{"formula": "β-Ga2O3", "sg": "C2/m", "case": "Si on Ga's site next to Ti on Ga's site, charge +1, spin 1/2, on the Ga site with 4 O at a mean 1.84 Å and the Ga site with 6 O at a mean 2.00 Å, about Cs symmetry, nucleus: Ti with 6 O at 1.96 to 2.14 Å, part of the defect and with the most spin", "xc": "DD-PBE0 on HSE06 geometries", "remark": "transition-metal guests' couplings missed their lab check; the orbital term is left out, and may be large", "A_dip(⁴⁷Ti) (A∥ = A_iso + 2A_dip) [MHz]": 17.5}